Relaxed structures from a DFT study of a Ge vacancy near the interface of GeO2 on Ge(001)

They can include metastable forms and reference structures, such as a clean host or a free molecule. Learned potentials proposed many of the starting structures, and made any amorphous part.

A periodic cell (Ge123H6O63), relaxed in HSE06:
192
Lattice="11.3532 0 0 0 11.3532 0 0.4811 -0.3806 28.5721" pbc="T T T"
O 8.141 2.039 0.027
H 4.304 9.315 0.11
O 4.984 4.871 0.176
O 5.791 0.58 0.579
O 8.559 8.245 0.848
O 3.147 2.841 0.882
H 11.144 5.439 1.057
Ge 2.004 7.431 1.338
Ge 7.188 1.363 1.355
Ge 9.744 9.482 1.363
Ge 1.956 1.659 1.472
Ge 3.834 9.174 1.542
Ge 4.262 4.041 1.562
Ge 10.173 4.376 1.575
Ge 7.434 7.122 1.697
Ge 0.165 8.398 2.711
Ge 8.578 11.189 2.702
Ge 0.164 2.753 2.793
Ge 2.927 5.638 2.806
Ge 3.022 11.186 2.755
Ge 5.891 2.787 2.874
Ge 5.712 8.356 2.904
Ge 8.72 5.603 3.068
Ge 10.055 1.262 4.129
Ge 4.458 1.264 4.207
Ge 1.527 4.198 4.241
Ge 1.502 9.876 4.196
Ge 7.161 9.858 4.222
Ge 4.386 6.909 4.333
Ge 10.175 7.055 4.327
Ge 7.24 4.17 4.357
Ge 2.994 2.73 5.591
Ge 8.697 2.696 5.635
Ge 2.937 8.414 5.626
Ge 8.623 8.453 5.648
Ge 11.444 11.248 5.638
Ge 0.178 5.596 5.726
Ge 5.823 11.253 5.702
Ge 5.809 5.548 5.777
Ge 1.545 1.325 7.024
Ge 7.267 1.312 7.077
Ge 4.368 4.119 7.118
Ge 10.08 4.154 7.065
Ge 1.584 7.004 7.128
Ge 7.229 7.026 7.137
Ge 4.377 9.808 7.061
Ge 10.05 9.831 7.09
Ge 2.961 11.234 8.442
Ge 8.65 -0.11 8.508
Ge 5.834 2.719 8.481
Ge 0.158 2.756 8.469
Ge 8.716 5.606 8.508
Ge 11.482 8.403 8.52
Ge 2.959 5.555 8.559
Ge 5.726 8.402 8.572
Ge 4.399 1.276 9.845
Ge 7.231 4.206 9.845
Ge 10.077 1.349 9.861
Ge 1.57 9.816 9.91
Ge 7.234 9.809 9.913
Ge 1.513 4.161 9.978
Ge 10.188 6.939 10.021
Ge 4.245 7.01 10.073
Ge 11.517 -0.069 11.237
Ge 8.67 2.803 11.24
Ge 5.773 -0.129 11.29
Ge 3.007 2.689 11.27
Ge 5.815 5.581 11.301
Ge 8.681 8.392 11.317
Ge 0.402 5.679 11.62
Ge 2.705 8.406 11.65
Ge 7.199 1.386 12.553
Ge 10.177 9.827 12.635
Ge 1.629 1.241 12.703
Ge 4.404 4.137 12.67
Ge 10.126 4.158 12.661
Ge 7.223 6.984 12.717
Ge 4.367 9.847 12.764
Ge 0.59 8.375 13.765
Ge 8.633 -0.041 13.916
Ge 2.788 5.611 13.863
Ge 11.539 2.664 14.024
Ge 8.722 5.606 14.067
Ge 5.751 8.364 14.131
Ge 5.864 2.76 14.152
Ge 3.037 -0.086 14.267
Ge 10.408 6.982 15.213
Ge 7.322 9.818 15.298
Ge 10.072 1.274 15.363
Ge 1.623 4.095 15.381
Ge 7.3 4.215 15.516
Ge 4.146 6.984 15.474
Ge 4.563 1.272 15.626
Ge 1.627 9.743 15.637
Ge 9.306 8.892 16.36
Ge 10.948 10.757 16.619
Ge 11.383 5.309 16.738
Ge 8.979 2.946 16.774
Ge 5.586 5.452 16.781
Ge 3.339 3.029 16.866
Ge 6.065 11.127 16.89
O 10.075 4.231 17.247
Ge 2.977 8.363 17.257
O 4.517 4.214 17.455
H 6.96 0.619 17.798
O 8.634 8.413 17.932
H 0.643 5.777 18.035
O 6.188 6.516 18.062
O 10.95 0.094 18.261
O 8.516 2.223 18.322
O 2.487 2.502 18.321
Ge 4.721 9.72 18.357
O 2.173 7.414 18.602
O 3.957 11.056 19.229
O 6.778 3.974 19.533
O 10.78 7.333 19.458
Ge 9.274 8.229 19.532
O 5.597 8.787 19.588
Ge 6.342 7.212 19.659
O 1.116 9.655 19.718
Ge 8.263 3.07 19.818
Ge 1.041 7.923 19.849
Ge 11.087 10.713 19.826
Ge 2.6 2.947 20.004
O 9.645 4.044 20.202
O 3.865 4.119 20.217
O 7.972 7.38 20.301
O 9.662 9.779 20.256
O 1.123 3.746 20.428
Ge 5.503 4.425 20.664
O 5.593 6.154 20.842
Ge 3.974 0.22 20.881
O 11.467 0.631 20.915
O 2.849 1.539 20.995
O 8.015 1.946 21.123
O 5.581 0.747 21.297
Ge 10.983 3.878 21.305
O 1.333 7.513 21.52
O 3.543 10.223 21.881
Ge 6.558 1.945 22.087
O 5.877 3.557 22.133
O 10.97 5.355 22.182
O 10.697 2.669 22.516
Ge 11.259 1.028 22.596
O 5.7 8.395 22.6
Ge 0.474 6.7 22.823
O 10.118 -0.091 23.235
Ge 4.449 9.499 23.176
O 1.312 0.967 23.628
O 3.371 2.863 23.623
O 10.48 7.525 23.629
O 6.963 1.556 23.718
O 7.724 6.435 23.726
Ge 6.137 7.185 23.808
O 1.739 6.264 23.948
H 3.877 3.571 24.033
O 4.694 6.161 24.019
O 3.261 8.639 24.118
O 5.067 10.83 24.117
Ge 6.578 0.133 24.641
Ge 2.075 2.215 24.582
Ge 9.257 6.723 24.626
Ge 3.213 6.963 24.599
O 7.946 10.408 24.618
Ge 9.56 -0.276 24.885
O 0.926 3.482 24.899
O 10.038 5.252 25.159
O 6.061 8.248 25.2
O 10.463 9.798 25.63
H 9.571 1.017 25.676
O 2.772 1.492 26.006
Ge 11.234 4.3 26.01
O 8.742 7.637 26.038
O 6.419 0.681 26.29
O 3.091 6.763 26.331
O 1.689 10.187 26.527
Ge 7.111 8.023 26.558
O 10.367 3.027 26.849
Ge 11.52 9.451 26.944
O 0.454 7.738 26.983
Ge 2.654 0.153 27.098
O 0.89 5.104 27.198
O 6.418 6.617 27.309
Ge 1.738 6.632 27.461
O 6.903 9.467 27.515
O 4.204 10.786 27.461
Ge 5.939 10.948 27.559
O 8.086 4.333 27.724
Ge 9.345 3.232 28.265
O 1.798 0.671 28.526
Ge 6.935 5.423 28.479
O 10.817 9.917 28.477

A periodic cell (Ge123H6O63, charge -1, net moment 1 μB), relaxed in HSE06:
192
Lattice="11.3532 0 0 0 11.3532 0 0.4811 -0.3806 28.5721" pbc="T T T"
O 8.135 2.037 0.004
H 4.318 9.316 0.099
O 4.998 4.853 0.164
O 5.796 0.567 0.574
O 8.57 8.24 0.836
O 3.155 2.833 0.871
H 11.15 5.429 1.042
Ge 7.196 1.358 1.345
Ge 2.019 7.431 1.325
Ge 9.756 9.475 1.358
Ge 1.966 1.654 1.477
Ge 3.848 9.174 1.532
Ge 4.271 4.033 1.556
Ge 10.183 4.367 1.569
Ge 7.447 7.12 1.696
Ge 0.181 8.391 2.7
Ge 8.59 11.187 2.692
Ge 0.173 2.748 2.792
Ge 2.934 5.633 2.793
Ge 3.035 11.179 2.753
Ge 5.902 2.779 2.865
Ge 5.722 8.353 2.897
Ge 8.733 5.596 3.062
Ge 10.064 1.257 4.125
Ge 4.475 1.254 4.2
Ge 1.54 4.194 4.236
Ge 1.512 9.869 4.191
Ge 7.175 9.855 4.213
Ge 7.25 4.162 4.349
Ge 4.389 6.905 4.322
Ge 10.202 7.044 4.314
Ge 3.007 2.717 5.58
Ge 8.705 2.688 5.633
Ge 2.946 8.41 5.625
Ge 8.652 8.449 5.621
Ge 0.101 11.247 5.632
Ge 0.195 5.585 5.728
Ge 5.837 11.247 5.697
Ge 5.813 5.54 5.759
Ge 1.558 1.32 7.018
Ge 7.278 1.305 7.081
Ge 4.378 4.104 7.104
Ge 10.093 4.137 7.065
Ge 1.597 6.998 7.131
Ge 7.257 7.02 7.086
Ge 4.389 9.809 7.056
Ge 10.06 9.829 7.082
Ge 2.957 11.223 8.446
Ge 8.665 -0.113 8.515
Ge 0.179 2.747 8.478
Ge 5.837 2.709 8.483
Ge 2.991 5.546 8.546
Ge 8.706 5.597 8.476
Ge 5.781 8.394 8.516
Ge 11.484 8.403 8.513
Ge 7.252 4.183 9.842
Ge 4.39 1.279 9.853
Ge 10.106 1.325 9.881
Ge 1.607 9.772 9.918
Ge 7.231 9.815 9.911
Ge 1.51 4.186 9.975
Ge 10.162 6.925 9.98
Ge 4.326 7.023 9.996
Ge 0.19 -0.121 11.258
Ge 5.751 -0.143 11.303
Ge 2.994 2.709 11.278
Ge 8.698 2.802 11.253
Ge 5.83 5.575 11.279
Ge 8.681 8.384 11.305
Ge 0.428 5.785 11.585
Ge 2.706 8.218 11.582
Ge 7.191 1.388 12.539
Ge 10.16 4.206 12.633
Ge 1.622 1.244 12.709
Ge 4.373 4.189 12.677
Ge 7.226 6.978 12.716
Ge 4.311 9.78 12.701
Ge 10.196 9.768 12.668
Ge 8.639 -0.042 13.898
Ge 2.788 5.716 13.918
Ge 0.504 8.262 13.919
Ge 11.544 2.697 14.023
Ge 5.835 2.758 14.139
Ge 8.712 5.591 14.08
Ge 5.746 8.376 14.111
Ge 3.012 -0.133 14.24
Ge 10.075 1.272 15.347
Ge 7.303 9.84 15.277
Ge 1.61 4.147 15.393
Ge 10.288 6.968 15.371
Ge 7.279 4.196 15.51
Ge 4.191 7.01 15.521
Ge 4.516 1.265 15.601
Ge 1.583 9.741 15.661
Ge 9.231 8.924 16.438
Ge 10.918 10.764 16.651
Ge 8.952 2.911 16.766
Ge 11.343 5.279 16.807
Ge 5.604 5.456 16.806
Ge 6.035 -0.212 16.867
Ge 3.322 3.051 16.858
O 10.075 4.147 17.296
Ge 2.967 8.391 17.257
O 4.52 4.214 17.463
H 6.929 0.632 17.777
H 0.615 5.684 18.122
O 6.279 6.462 18.11
O 8.515 8.655 18.051
O 10.868 0.109 18.3
O 8.475 2.186 18.318
O 2.493 2.517 18.335
Ge 4.716 9.728 18.353
O 2.147 7.427 18.588
O 3.973 11.072 19.239
O 10.732 7.422 19.381
O 6.773 3.948 19.551
Ge 9.236 8.323 19.59
O 5.568 8.773 19.592
Ge 6.355 7.221 19.68
O 1.115 9.692 19.707
Ge 8.259 3.041 19.81
Ge 1.004 7.959 19.807
Ge 11.085 10.746 19.86
Ge 2.614 2.966 20.01
O 9.649 4.008 20.192
O 3.866 4.15 20.238
O 7.97 7.421 20.358
O 9.698 9.809 20.4
O 1.138 3.755 20.464
Ge 5.512 4.43 20.678
Ge 3.984 0.23 20.887
O 11.505 0.665 20.94
O 5.623 6.155 20.874
O 2.883 1.567 21.012
O 8.024 1.937 21.138
O 5.595 0.725 21.333
Ge 10.978 3.876 21.305
O 1.276 7.537 21.482
O 3.532 10.242 21.893
Ge 6.566 1.944 22.096
O 5.877 3.55 22.145
O 10.933 5.373 22.151
O 10.704 2.691 22.544
Ge 11.274 1.052 22.619
O 5.695 8.412 22.595
Ge 0.447 6.713 22.791
Ge 4.441 9.509 23.178
O 10.131 -0.069 23.251
O 3.392 2.88 23.64
O 10.462 7.532 23.617
O 1.327 0.988 23.651
O 6.965 1.561 23.732
O 7.712 6.429 23.71
Ge 6.125 7.182 23.786
O 1.726 6.272 23.899
H 3.894 3.595 24.042
O 4.68 6.16 23.983
O 3.253 8.639 24.111
O 5.06 10.828 24.137
Ge 6.575 0.133 24.643
Ge 2.093 2.238 24.598
Ge 9.245 6.719 24.61
Ge 3.198 6.957 24.569
O 7.943 10.406 24.604
Ge 9.552 -0.273 24.89
O 0.946 3.509 24.904
O 10.033 5.249 25.137
O 6.049 8.23 25.19
O 10.447 9.795 25.632
H 9.549 1.012 25.693
O 2.786 1.522 26.027
Ge 11.227 4.309 26.005
O 8.732 7.627 26.025
O 6.425 0.678 26.294
O 3.084 6.729 26.296
Ge 7.1 8.009 26.548
O 1.676 10.227 26.492
O 10.366 3.026 26.833
O 0.48 7.753 26.946
Ge 11.527 9.46 26.931
Ge 2.658 0.165 27.097
O 0.866 5.12 27.199
O 6.413 6.608 27.308
O 4.202 10.78 27.443
Ge 1.745 6.635 27.451
O 6.902 9.461 27.495
Ge 5.938 10.941 27.557
O 8.1 4.339 27.712
Ge 9.351 3.229 28.258
O 1.803 0.662 28.53
Ge 6.943 5.418 28.48
O 10.833 9.912 28.47

A periodic cell (Ge123H6O63, charge -3, net moment 1 μB), relaxed in HSE06:
192
Lattice="11.3532 0 0 0 11.3532 0 0.4811 -0.3806 28.5721" pbc="T T T"
H 4.33 9.321 0.092
O 5.01 4.841 0.156
O 5.805 0.562 0.561
O 8.574 8.242 0.825
O 3.163 2.83 0.862
H 11.149 5.43 1.027
Ge 7.204 1.359 1.341
Ge 2.029 7.435 1.322
Ge 9.762 9.473 1.362
Ge 1.976 1.655 1.49
Ge 3.859 9.179 1.526
Ge 4.277 4.031 1.557
Ge 10.192 4.368 1.573
Ge 7.455 7.126 1.705
Ge 0.19 8.389 2.697
Ge 8.596 11.19 2.69
Ge 0.182 2.751 2.799
Ge 2.938 5.633 2.789
Ge 3.046 11.177 2.758
Ge 5.909 2.777 2.864
Ge 5.726 8.359 2.899
Ge 8.743 5.598 3.066
Ge 10.068 1.262 4.128
Ge 4.486 1.25 4.205
Ge 1.55 4.198 4.242
Ge 1.517 9.869 4.195
Ge 7.182 9.859 4.215
Ge 4.389 6.906 4.321
Ge 10.22 7.044 4.315
Ge 7.258 4.162 4.35
Ge 3.017 2.714 5.577
Ge 8.712 2.691 5.642
Ge 2.95 8.412 5.633
Ge 8.666 8.453 5.611
Ge 0.106 11.254 5.634
Ge 0.205 5.586 5.738
Ge 5.845 11.246 5.707
Ge 5.817 5.54 5.754
Ge 1.565 1.325 7.02
Ge 7.285 1.306 7.094
Ge 4.389 4.097 7.101
Ge 10.102 4.138 7.08
Ge 1.604 7 7.145
Ge 7.269 7.024 7.064
Ge 4.393 9.812 7.07
Ge 10.062 9.838 7.081
Ge 8.673 -0.107 8.531
Ge 5.844 2.706 8.498
Ge 0.198 2.752 8.492
Ge 3.018 5.543 8.543
Ge 8.698 5.604 8.468
Ge 5.805 8.385 8.502
Ge 11.48 8.418 8.509
Ge 2.946 11.224 8.456
Ge 4.385 1.28 9.868
Ge 10.126 1.325 9.902
Ge 7.268 4.181 9.857
Ge 1.627 9.752 9.93
Ge 7.225 9.819 9.92
Ge 1.521 4.204 9.983
Ge 10.151 6.926 9.963
Ge 4.357 7.034 9.978
Ge 0.194 -0.149 11.271
Ge 3.006 2.732 11.296
Ge 8.731 2.821 11.268
Ge 5.821 5.559 11.283
Ge 8.686 8.391 11.303
Ge 5.727 11.19 11.318
Ge 0.485 5.889 11.54
Ge 2.63 8.071 11.539
Ge 7.184 1.4 12.528
Ge 10.214 4.261 12.629
Ge 1.625 1.246 12.709
Ge 4.348 4.223 12.742
Ge 7.227 6.971 12.712
Ge 4.251 9.707 12.668
Ge 10.194 9.753 12.717
Ge 8.629 -0.032 13.856
Ge 2.737 5.8 13.896
Ge 0.488 8.195 13.916
Ge 11.569 2.72 14.033
Ge 5.83 2.748 14.113
Ge 8.721 5.599 14.093
Ge 5.735 8.366 14.108
Ge 2.999 -0.165 14.23
Ge 10.08 1.259 15.322
Ge 7.311 9.84 15.253
Ge 1.649 4.17 15.41
Ge 10.26 6.986 15.431
Ge 7.273 4.185 15.503
Ge 4.211 6.974 15.541
Ge 4.506 1.257 15.59
Ge 1.53 9.72 15.643
Ge 9.209 8.931 16.47
Ge 8.959 2.899 16.733
Ge 10.908 10.758 16.659
Ge 11.341 5.267 16.811
Ge 5.62 5.449 16.82
Ge 6.029 11.125 16.84
Ge 3.327 3.049 16.853
Ge 2.95 8.389 17.216
O 10.093 4.106 17.312
O 4.526 4.209 17.491
H 6.906 0.605 17.775
H 0.587 5.666 18.145
O 8.453 8.77 18.101
O 6.373 6.379 18.161
O 10.834 0.136 18.315
O 8.476 2.166 18.298
Ge 4.7 9.709 18.316
O 2.53 2.489 18.358
O 2.129 7.444 18.584
O 3.98 11.057 19.239
O 10.696 7.476 19.374
O 6.749 3.885 19.558
Ge 9.207 8.388 19.606
O 5.521 8.731 19.576
Ge 6.367 7.215 19.682
O 1.109 9.72 19.731
Ge 8.256 3.008 19.783
Ge 0.981 7.985 19.777
Ge 11.078 10.775 19.862
Ge 2.627 2.964 20.015
O 9.629 3.992 20.203
O 3.851 4.174 20.291
O 7.962 7.473 20.398
O 1.139 3.731 20.487
O 9.705 9.845 20.452
Ge 5.515 4.421 20.682
Ge 3.99 0.219 20.876
O 5.669 6.14 20.904
O 11.519 0.688 20.951
O 2.918 1.576 21.034
O 8.033 1.908 21.127
Ge 10.969 3.866 21.298
O 5.603 0.68 21.365
O 1.255 7.541 21.457
O 3.517 10.251 21.907
Ge 6.575 1.926 22.081
O 5.88 3.527 22.148
O 10.918 5.368 22.141
Ge 11.275 1.065 22.625
O 10.697 2.701 22.563
O 5.688 8.418 22.588
Ge 0.436 6.714 22.758
Ge 4.433 9.51 23.175
O 10.136 -0.06 23.26
O 10.455 7.53 23.603
O 1.323 0.999 23.669
O 6.975 1.55 23.724
O 3.4 2.885 23.651
O 7.704 6.417 23.693
Ge 6.117 7.17 23.758
O 1.716 6.273 23.87
H 3.892 3.615 24.035
O 4.67 6.149 23.953
O 3.251 8.632 24.111
O 5.057 10.811 24.158
Ge 3.188 6.946 24.547
Ge 6.576 0.129 24.637
Ge 2.095 2.252 24.604
Ge 9.238 6.714 24.589
O 7.942 10.397 24.597
Ge 9.547 -0.274 24.891
O 0.956 3.53 24.905
O 10.021 5.243 25.124
O 6.04 8.201 25.177
O 10.443 9.794 25.631
H 9.531 1.006 25.702
O 2.785 1.543 26.039
Ge 11.22 4.316 26
O 8.725 7.623 26.003
O 6.432 0.677 26.287
O 3.082 6.695 26.27
Ge 7.094 7.996 26.534
O 1.668 10.257 26.474
O 10.364 3.028 26.823
O 0.507 7.763 26.903
Ge 11.534 9.465 26.924
Ge 2.658 0.178 27.102
O 0.847 5.135 27.194
O 6.418 6.6 27.308
Ge 1.754 6.638 27.447
O 4.204 10.783 27.42
O 6.901 9.458 27.465
Ge 5.94 10.938 27.548
O 8.112 4.346 27.71
Ge 9.358 3.231 28.262
O 1.809 0.66 28.538
Ge 6.952 5.416 28.492
O 10.844 9.904 28.464
O 8.614 1.66 28.56

A periodic cell (Ge123H6O63, charge -4), relaxed in HSE06:
192
Lattice="11.3532 0 0 0 11.3532 0 0.4811 -0.3806 28.5721" pbc="T T T"
H 4.332 9.328 0.097
O 5.009 4.841 0.16
O 5.804 0.567 0.553
O 8.567 8.244 0.826
O 3.161 2.831 0.862
H 11.144 5.429 1.024
Ge 7.2 1.361 1.346
Ge 2.025 7.438 1.325
Ge 9.757 9.474 1.368
Ge 1.977 1.656 1.5
Ge 3.856 9.182 1.531
Ge 4.274 4.032 1.565
Ge 10.191 4.369 1.581
Ge 7.452 7.13 1.716
Ge 0.185 8.39 2.703
Ge 8.59 11.192 2.697
Ge 0.18 2.752 2.808
Ge 2.932 5.633 2.795
Ge 3.046 11.178 2.768
Ge 5.905 2.777 2.873
Ge 5.719 8.362 2.908
Ge 8.741 5.6 3.075
Ge 10.064 1.264 4.136
Ge 4.482 1.249 4.219
Ge 1.512 9.871 4.203
Ge 7.176 9.859 4.226
Ge 1.55 4.197 4.254
Ge 4.382 6.907 4.329
Ge 10.217 7.048 4.325
Ge 7.254 4.164 4.36
Ge 3.014 2.71 5.592
Ge 2.945 8.413 5.644
Ge 8.658 8.453 5.622
Ge 0.101 11.256 5.645
Ge 8.71 2.694 5.653
Ge 0.206 5.59 5.747
Ge 5.837 11.241 5.724
Ge 5.809 5.54 5.764
Ge 1.563 1.321 7.038
Ge 7.282 1.305 7.103
Ge 4.385 4.097 7.115
Ge 10.102 4.145 7.09
Ge 7.253 7.029 7.077
Ge 4.382 9.806 7.092
Ge 10.057 9.837 7.09
Ge 1.602 7.002 7.162
Ge 8.668 -0.107 8.54
Ge 5.842 2.702 8.509
Ge 0.201 2.762 8.504
Ge 8.688 5.61 8.472
Ge 5.78 8.368 8.531
Ge 11.476 8.424 8.522
Ge 2.927 11.207 8.486
Ge 3.024 5.551 8.56
Ge 4.378 1.272 9.876
Ge 10.13 1.33 9.902
Ge 7.274 4.178 9.862
Ge 7.212 9.815 9.924
Ge 1.536 4.205 10
Ge 10.139 6.933 9.967
Ge 4.328 7.031 10.041
Ge 1.622 9.721 9.979
Ge 11.535 -0.145 11.271
Ge 3.03 2.737 11.314
Ge 8.736 2.818 11.263
Ge 5.818 5.532 11.29
Ge 8.681 8.406 11.309
Ge 5.715 11.178 11.324
Ge 0.464 5.885 11.531
Ge 2.53 8.006 11.661
Ge 7.17 1.409 12.527
Ge 10.216 4.256 12.639
Ge 1.634 1.242 12.702
Ge 7.222 6.968 12.702
Ge 4.233 9.687 12.68
Ge 10.143 9.813 12.737
Ge 4.375 4.206 12.795
Ge 8.604 0 13.843
Ge 2.761 5.813 13.8
Ge 0.473 8.295 13.82
Ge 0.241 2.721 14.033
Ge 5.853 2.739 14.107
Ge 8.727 5.612 14.086
Ge 5.74 8.361 14.116
Ge 3.017 -0.154 14.239
Ge 7.335 9.833 15.245
Ge 10.092 1.259 15.308
Ge 1.71 4.181 15.369
Ge 10.31 7.005 15.367
Ge 7.291 4.188 15.501
Ge 4.218 6.933 15.522
Ge 4.535 1.256 15.603
Ge 1.529 9.73 15.624
Ge 9.247 8.923 16.443
Ge 10.922 10.76 16.648
Ge 9 2.92 16.713
Ge 11.389 5.281 16.749
Ge 3.346 3.049 16.841
Ge 5.633 5.445 16.817
Ge 6.05 11.103 16.841
Ge 2.949 8.368 17.178
O 10.139 4.129 17.289
O 4.535 4.211 17.505
H 6.915 0.572 17.8
H 0.619 5.715 18.082
O 8.468 8.753 18.074
O 6.41 6.345 18.173
O 10.828 0.154 18.307
O 8.508 2.183 18.28
Ge 4.694 9.69 18.289
O 2.539 2.488 18.351
O 2.141 7.453 18.587
O 3.974 11.036 19.226
O 10.699 7.47 19.388
O 6.737 3.855 19.551
Ge 9.209 8.388 19.586
O 5.503 8.709 19.564
Ge 6.374 7.208 19.673
O 1.103 9.727 19.736
Ge 8.26 3.004 19.767
Ge 0.985 7.991 19.768
Ge 11.07 10.783 19.845
Ge 2.63 2.963 20.003
O 9.615 4.005 20.21
O 3.842 4.179 20.309
O 7.962 7.491 20.397
O 9.697 9.851 20.434
O 1.137 3.721 20.485
Ge 5.514 4.415 20.673
Ge 3.989 0.211 20.855
O 11.515 0.689 20.946
O 5.688 6.13 20.908
O 2.927 1.574 21.024
O 8.038 1.896 21.109
Ge 10.966 3.866 21.289
O 5.604 0.664 21.358
O 1.26 7.546 21.452
O 3.512 10.253 21.903
Ge 6.578 1.914 22.061
O 5.881 3.514 22.138
O 10.923 5.363 22.144
Ge 11.269 1.066 22.616
O 10.691 2.702 22.558
O 5.687 8.418 22.582
Ge 0.437 6.718 22.746
Ge 4.43 9.511 23.166
O 10.129 -0.057 23.255
O 10.453 7.529 23.596
O 1.312 0.998 23.668
O 6.979 1.539 23.707
O 3.394 2.88 23.655
O 7.701 6.415 23.686
Ge 6.113 7.167 23.748
O 4.665 6.147 23.944
O 1.712 6.274 23.865
H 3.876 3.621 24.032
O 3.25 8.631 24.104
O 5.055 10.806 24.157
Ge 3.184 6.945 24.54
Ge 6.575 0.126 24.628
Ge 2.084 2.25 24.603
Ge 9.236 6.714 24.581
O 7.94 10.393 24.595
Ge 9.544 -0.273 24.887
O 0.945 3.528 24.901
O 10.01 5.241 25.12
O 6.036 8.192 25.171
O 10.445 9.8 25.626
H 9.523 1.006 25.698
O 2.769 1.544 26.041
Ge 11.211 4.315 25.998
O 8.722 7.626 25.993
O 6.431 0.679 26.277
O 3.079 6.694 26.262
Ge 7.091 7.993 26.53
O 1.665 10.256 26.48
O 10.356 3.029 26.823
O 0.504 7.762 26.886
Ge 11.53 9.463 26.925
Ge 2.653 0.18 27.108
O 0.842 5.136 27.184
O 6.421 6.599 27.31
Ge 1.751 6.639 27.444
O 4.204 10.788 27.409
O 6.9 9.461 27.451
Ge 5.94 10.942 27.543
O 8.11 4.351 27.714
Ge 9.356 3.234 28.269
O 1.809 0.66 28.545
Ge 6.951 5.419 28.502
O 10.834 9.899 28.461
O 8.608 1.663 28.56
